{"formula": "(0001)-oriented α-Al2O3 with its surface hydroxylated to 15.3 bridging OH per nm²", "case": "Al atom (in AlCl2; bonded to 2 Cl, and to 3 O of the surface) of the adsorbed product of the step O-H* + AlCl3 → O-AlCl2* + HCl, coverage 0.73 per nm²", "xc": "HSE06 ΔSCF on r2SCAN+rVV10 geometries", "remark": "not checked against measurements; the product may have lower forms", "Al 2p3/2 core-level shift with respect to Al bound to 3 Cl atoms in gaseous AlCl3 [eV]": -4.03}